Calculated properties

formula; symmetry; case; theory; remark; result
BaPd2Al; P63/mmc; -; DFT (PBEsol); without LO-TO splitting; highest phonon wavenumber at q = 0 (without LO–TO splitting) 292 1/cm
monoclinic Ag₂SSe₃SnZn; Cm, no. 8; -; hybrid DFT (HSE06); -; average electron effective mass 0.12 mₑ
rhombohedral As₄Th₃; R-3m, no. 166; -; DFT (PBEsol); without LO-TO splitting; highest phonon wavenumber at q = 0 (without LO–TO splitting) 189 1/cm
tetragonal NbRu₆Ti; P4/mmm, no. 123; -; DFT (r2SCAN); -; E_form -0.18 eV atom⁻¹
cubic BaO₆SbScSr; F-43m, no. 216; -; DFT (PBEsol); -; "Hill-averaged shear modulus G_H 97.27 GPa; E_Hill 240.9 GPa; maximum phonon frequency at Γ (simulation cell) 772.8 1/cm; Poisson's ratio (Voigt–Reuss–Hill average) 0.238; polycrystalline longitudinal elastic wave velocity v_l 6.839 km s⁻¹; S-wave velocity of the polycrystalline material 4.009 km s⁻¹"
rhombohedral LaLiS₂; R3m, no. 160; -; PET-MAD-S 1.6 (machine-learned potential); -; E_form -2.03 eV atom⁻¹
orthorhombic CsO; Cmce, no. 64; [010] axis strained uniaxially by +1.5%; GAM; -; "strain energy per atom 0.437 meV atom⁻¹; uniaxial normal stress (compression negative) 0.414 GPa"
tetragonal Cu₂S₄SnZn; I-4, no. 82; under biaxial strain of +1.2% in the (001) plane; DFT (r2SCAN); -; lowest optical-branch frequency at the BZ center (negative for an imaginary mode) 76.39 1/cm
cubic CuLaPdY; F-43m, no. 216; -; SevenNet-0 (machine-learned potential); -; "Hill-averaged shear modulus G_H 11.36 GPa; E_Hill 32.29 GPa; elastic constant C11 87.24 GPa; elastic constant C12 58.38 GPa; elastic constant C44 9.68 GPa; Poisson's ratio (Voigt–Reuss–Hill average) 0.421"
monoclinic HgSe₄Zn₃; Cm, no. 8; -; AM05+U; -; reciprocal of the direction-averaged inverse hole effective mass 0.203 mₑ
tetragonal InNi₂Pd; P4/mmm, no. 123; constrained to the Ni₂AuIn lattice; LDA+SOC; -; "DOS within ~0.2 eV of E_F 1.258 states/eV per atom; largest local magnetic moment (spin contribution) 0.002 Bohr magnetons"
monoclinic Al₄N₃Sb; P2₁, no. 4; -; r2SCAN+D3(BJ)-ATM; -; V/N 14.2 Å^3/atom